{"compound": "trigonal MgCdHgSe₃", "space_group": "P3m1, #156", "method": "PET-OMAD-S (machine-learned potential)", "isotropic shear modulus μ (Hill approximation) [GPa]": 12.92, "Hill-averaged Young's modulus [GPa]": 35.59, "elastic stiffness constant C11 [GPa]": 70.60, "elastic stiffness constant C12 [GPa]": 40.40, "elastic stiffness constant C13 [GPa]": 34.81, "elastic stiffness constant C33 [GPa]": 72.33}
{"compound": "rock-salt LuN", "method": "PBEsol", "isotropic shear modulus μ (Hill approximation) [GPa]": 156.3, "Hill-averaged Young's modulus [GPa]": 370.6, "elastic stiffness constant C11 [GPa]": 417.1, "elastic stiffness constant C12 [GPa]": 85.66, "elastic stiffness constant C44 [GPa]": 150.4, "isotropic Poisson ratio (VRH)": 0.185}
{"compound": "trigonal InBNP", "space_group": "P3m1, #156", "method": "PBEsol", "isotropic shear modulus μ (Hill approximation) [GPa]": 76.67, "Hill-averaged Young's modulus [GPa]": 193.7, "elastic stiffness constant C11 [GPa]": 251.1, "elastic stiffness constant C12 [GPa]": 71.14, "elastic stiffness constant C13 [GPa]": 55.57, "elastic stiffness constant C33 [GPa]": 372.4}
{"compound": "orthorhombic HgCd₂S₂Se", "space_group": "Imm2, #44", "method": "SevenNet-0+D3(BJ) (machine-learned potential)", "isotropic shear modulus μ (Hill approximation) [GPa]": 9.89, "Hill-averaged Young's modulus [GPa]": 27.96, "isotropic Poisson ratio (VRH)": 0.413, "longitudinal wave speed cL in a polycrystal [km s⁻¹]": 3.363, "speed of sound (shear waves, polycrystal) [km s⁻¹]": 1.294, "Debye temperature ΘD from the average sound velocity [K]": 146.3}
{"compound": "monoclinic Ag₄PdNiSn₂", "space_group": "Pm, #6", "method": "SevenNet-0 (machine-learned potential)", "isotropic shear modulus μ (Hill approximation) [GPa]": 11.49, "Hill-averaged Young's modulus [GPa]": 33.13, "isotropic Poisson ratio (VRH)": 0.442, "longitudinal wave speed cL in a polycrystal [km s⁻¹]": 3.349, "speed of sound (shear waves, polycrystal) [km s⁻¹]": 1.083, "Debye temperature ΘD from the average sound velocity [K]": 140.9}
{"compound": "trigonal SrMg₂P₂", "space_group": "P-3m1, #164", "method": "PET-MAD-S 1.6 (machine-learned potential)", "isotropic shear modulus μ (Hill approximation) [GPa]": 44.37, "Hill-averaged Young's modulus [GPa]": 104.4, "elastic stiffness constant C11 [GPa]": 114.3, "elastic stiffness constant C12 [GPa]": 27.60, "elastic stiffness constant C13 [GPa]": 25.19, "elastic stiffness constant C33 [GPa]": 100.4}
{"compound": "cubic CdZn₃S₄", "space_group": "P-43m, #215", "method": "PBEsol", "isotropic shear modulus μ (Hill approximation) [GPa]": 28.67, "Hill-averaged Young's modulus [GPa]": 76.15, "elastic stiffness constant C11 [GPa]": 97.01, "elastic stiffness constant C12 [GPa]": 62.18, "elastic stiffness constant C44 [GPa]": 40.05}
{"compound": "trigonal GeSb₂O₆", "space_group": "P-31m, #162", "method": "MACE-MPA-0 (machine-learned potential)", "isotropic shear modulus μ (Hill approximation) [GPa]": 43.79, "Hill-averaged Young's modulus [GPa]": 112.4, "elastic stiffness constant C11 [GPa]": 210.0, "elastic stiffness constant C12 [GPa]": 93.25, "elastic stiffness constant C13 [GPa]": 43.56, "elastic stiffness constant C33 [GPa]": 90.29}
{"compound": "cubic Sn₇Ge", "space_group": "P-43m, #215", "method": "GFN1-xTB (tight binding)", "isotropic shear modulus μ (Hill approximation) [GPa]": 16.56, "Hill-averaged Young's modulus [GPa]": 45.54, "elastic stiffness constant C11 [GPa]": 77.35, "elastic stiffness constant C12 [GPa]": 52.24, "elastic stiffness constant C44 [GPa]": 19.94, "isotropic Poisson ratio (VRH)": 0.375}
{"compound": "AlInGa2O6", "space_group": "P-3m1", "method": "SevenNet-l3i5 (machine-learned potential)", "isotropic shear modulus μ (Hill approximation) [GPa]": 66.79, "Hill-averaged Young's modulus [GPa]": 178.9, "elastic stiffness constant C11 [GPa]": 270.8, "elastic stiffness constant C12 [GPa]": 185.1, "elastic stiffness constant C13 [GPa]": 117.0, "elastic stiffness constant C33 [GPa]": 289.8}
{"compound": "orthorhombic BaPbSn₂O₆", "space_group": "Pmm2, #25", "method": "MACE-MPA-0+D3(BJ) (machine-learned potential)", "isotropic shear modulus μ (Hill approximation) [GPa]": 78.43, "Hill-averaged Young's modulus [GPa]": 195.5, "isotropic Poisson ratio (VRH)": 0.246, "longitudinal wave speed cL in a polycrystal [km s⁻¹]": 5.425, "speed of sound (shear waves, polycrystal) [km s⁻¹]": 3.147, "Debye temperature ΘD from the average sound velocity [K]": 429.2}
{"compound": "monoclinic HfSnGe₂O₈", "space_group": "Cm, #8", "method": "MACE-MPA-0 (machine-learned potential)", "isotropic shear modulus μ (Hill approximation) [GPa]": 59.66, "Hill-averaged Young's modulus [GPa]": 158.3, "isotropic Poisson ratio (VRH)": 0.327, "longitudinal wave speed cL in a polycrystal [km s⁻¹]": 6.069, "speed of sound (shear waves, polycrystal) [km s⁻¹]": 3.076, "Debye temperature ΘD from the average sound velocity [K]": 442.1}
{"compound": "orthorhombic PbCd₂SeTe₂", "space_group": "Imm2, #44", "method": "SevenNet-0 (machine-learned potential)", "isotropic shear modulus μ (Hill approximation) [GPa]": 6.30, "Hill-averaged Young's modulus [GPa]": 17.76, "isotropic Poisson ratio (VRH)": 0.410, "longitudinal wave speed cL in a polycrystal [km s⁻¹]": 2.705, "speed of sound (shear waves, polycrystal) [km s⁻¹]": 1.056, "Debye temperature ΘD from the average sound velocity [K]": 106.4}
{"compound": "hexagonal AlNbC₂", "space_group": "P-6m2, #187", "method": "MACE-MPA-0 (machine-learned potential)", "isotropic shear modulus μ (Hill approximation) [GPa]": 72.49, "Hill-averaged Young's modulus [GPa]": 192.4, "elastic stiffness constant C11 [GPa]": 294.9, "elastic stiffness constant C12 [GPa]": 184.8, "elastic stiffness constant C13 [GPa]": 80.99, "elastic stiffness constant C33 [GPa]": 384.4}
{"compound": "GaP", "method": "r2SCAN", "isotropic shear modulus μ (Hill approximation) [GPa]": 56.02, "Hill-averaged Young's modulus [GPa]": 139.3, "elastic stiffness constant C11 [GPa]": 143.0, "elastic stiffness constant C12 [GPa]": 64.12, "elastic stiffness constant C44 [GPa]": 70.85, "observed": "shear modulus = 56.5 GPa, Young's modulus = 140 GPa, C11 = 140.5 GPa (cubic), C12 = 62.5 GPa (cubic, single crystal), C44 = 70.47 GPa (single crystal, 300 K)"}
{"compound": "tetragonal AlInN₂", "space_group": "P4/mmm, #123", "method": "PET-MAD-S 1.6 (machine-learned potential)", "isotropic shear modulus μ (Hill approximation) [GPa]": 144.9, "Hill-averaged Young's modulus [GPa]": 357.4, "elastic stiffness constant C11 [GPa]": 454.8, "elastic stiffness constant C12 [GPa]": 56.35, "elastic stiffness constant C13 [GPa]": 160.2, "elastic stiffness constant C33 [GPa]": 347.5}